First-principles data

Formula & Symmetry & Case & Functional & Remark & Highest-frequency Γ mode without LO–TO splitting [cm-1] & measured \\
\hline
monoclinic ZrO2 & P21/c & - & PET-OMAD-S (machine-learned potential) & without LO-TO splitting & 725 & highest zone-centre phonon 757 cm⁻¹ (monoclinic, highest Raman-active mode, Raman spectroscopy) \\
GaBP$_2$ & R3m & - & PET-OMAD-S (machine-learned potential) & without LO-TO splitting & 707 & - \\
Mo$_2$Nb & I4/mmm & - & PET-MAD-S 1.6 (machine-learned potential) & without LO-TO splitting & 248 & - \\
Al$_3$Cu & P4/mmm & - & GGA-PBEsol & without LO-TO splitting & 289 & - \\
Al$_2$Ru$_3$Nb & P$\bar{3}$m1 & - & GGA-PBEsol & without LO-TO splitting & 331 & - \\
NbTaTiC$_3$ & I4mm & - & GGA-PBEsol & without LO-TO splitting & 697 & - \\
RuNbSi & F$\bar{4}$3m & - & MACE-MPA-0 (machine-learned potential) & without LO-TO splitting & 271 & - \\
D022 NbAl3 & I4/mmm & +2% uniaxial strain along [110] & r²SCAN & without LO-TO splitting & 370 & - \\